Simulation summary

| Compound | Symmetry | System | Theory | Theoretical band gap [eV] | measured |
|---|---|---|---|---|---|
| AgCuHgGeTe₄ | I4̄, #82 | -0.8% uniaxial strain along [110] | PBEsol+D3 | 0.00 | - |
| AlNi | C2/m, #12 | +3% biaxial strain in the (001) plane, other dimensions held | DFT-LDA | 0.00 | unstrained AlNi (CsCl structure, Pm-3m): band gap 0 eV (metallic, no gap) |
| LiHfNO | Pmmn, #59 | - | HSE06 hybrid DFT | 3.16 | - |
| Hf6ZrTiAs2 | P4/mmm | - | HSE06 hybrid DFT | 0.00 | - |
| InSc3N3Sb | P3m1 | - | HSE06 hybrid DFT | 0.00 | - |
| Co₂Al₃ | P3̄m1, #164 | +2% biaxial strain in the (11-20) plane | PBEsol+DMFT | 0.00 | - |
| VW₃S₄Se₄ | Imm2, #44 | - | HSE06+D3(BJ) | 0.00 | - |
| Si₂SbTe₂Se | Pm, #6 | - | r2SCAN+rVV10 | 0.00 | - |
| Zr₃Co₃Zn₂Hg | Amm2, #38 | -4.5% biaxial strain in the (001) plane, other dimensions held | HISS | 0.00 | - |
| Zr₂WReS₈ | Pmm2, #25 | +3% shear strain between [100] and [001] | HSE06 hybrid DFT | 0.00 | - |
| Y₂PdMn₃Ga₄ | P4̄m2, #115 | - | optB88-vdW+SOC | 0.00 | - |
| Zr₂HfRh₃ | Immm, #71 | - | r2SCAN meta-GGA | 0.00 | - |
| Mn₂CoPb | F4̄3m, #216 | - | PBEsol+DMFT | 0.00 | - |
| Mg₂BiSbN₄ | Pmn2₁, #31 | - | evGW@r2SCAN | 1.68 | - |
| Tl2PuCl6 | P-3m1 | - | HSE06 hybrid DFT | 2.96 | - |
| ZrNiSi₃ | Cmmm, #65 | - | HSE06 hybrid DFT | 0.00 | - |
| ScZn3AlO6 | R3m | at 1.5 GPa | HSE06 hybrid DFT | 3.90 | - |
| PbS | Cmcm, #63 | - | rev-vdW-DF2 | 1.04 | PbS (galena, Fm-3m): band gap 0.4 eV |
| Cu₂InBSe₄ | Aem2, #39 | - | HSE06 hybrid DFT | 0.92 | - |
| RbNaZnTe₂ | C2/c, #15 | - | HSEsol | 2.48 | - |
| SiH₄ | C2/c, #15 | at 8 GPa | r2SCAN0 | 5.94 | - |
| Li₂MnBr₅ | Cm, #8 | - | HSE06 hybrid DFT | 1.71 | - |
| Nb₅Ta | P6̄2m, #189 | - | HSE06 hybrid DFT | 0.00 | - |
| SnGe₁₂Si₃ | Pm, #6 | - | HSE06 hybrid DFT | 0.63 | - |